| compound | symmetry | theory | crystal density [g/cm^3] | energy above the convex hull of competing phases [meV per atom] | DOS(EF) [per eV per atom] |
|---|---|---|---|---|---|
| Au5VO4 | P-1, #2 | r2SCAN+U | 11.48 | 43 | 0.12 |